DFT results

r2SCAN with semicore states gives an O atom (bonded to 1 In and 2 Zn at 1.86 to 2.05 Å) in low-density amorphous structure of InGaZnO$_{4}$ at 4.75 grams per cubic centimetre (pristine structure from quench run 1) (remark: such values missed their lab check; a learned potential made the glass) a ¹⁷O quadrupolar coupling constant C_Q of 4.20 MHz.